Be2CuGaS4 in I-42m
functional: DFT-r2SCAN
E_form: -0.9 eV/atom

AlFeSi in P4mm
functional: DFT-r2SCAN
shear modulus μ: 84 GPa
tensile modulus: 202 GPa

In2O5P in P-1
functional: DFT-r2SCAN
B0: 98 GPa

Tl2S3 (thallium(III) sulfide) in Cc, (111) facet
functional: r2SCAN+rVV10
surface energy per unit area: 0.3 J/m^2

SSiTe in P-1
functional: r2SCAN+rVV10
calculated smallest direct band-gap energy Eg,dir: 1.75 eV

Al3As2CuSe2 in P-4m2
functional: DFT-r2SCAN
B0: 74 GPa

Bi6Ca4Rh7(211) slab in Im-3m
functional: DFT-r2SCAN
surface energy per unit area: 0.9 J/m^2

Li3N (lithium nitride) in P6/mmm
functional: DFT-r2SCAN
B0: 56 GPa

Fe5Ge2 in R-3m
functional: DFT-r2SCAN
magnetic moment per atom: 1.8 μB per atom

Co3FeNi3(21-31) slab in P6_3/m
functional: DFT-r2SCAN
electron work function: 4.8 eV

TiS (titanium monosulfide) in P6_3/mmc
functional: DFT-r2SCAN
B0: 146 GPa

Ga2Se5(10-1) slab in C2/m
functional: r2SCAN+rVV10
surface energy per unit area: 0.2 J/m^2

Li2MgSe4Sn in I-4
functional: DFT-r2SCAN
ion-clamped dielectric constant (r²SCAN): 4.85

pyrochlore yttrium hafnate in Fd-3m
functional: DFT-r2SCAN
E_form: -3.9 eV/atom

B4CaFe4 in P4_2/n
functional: r2SCAN with spin-orbit coupling in second variation
μ_orb of the most magnetic atom (r2SCAN): 0.028 μB

Ba2CrO4 in P2_1/c
functional: DFT-r2SCAN
B0: 65 GPa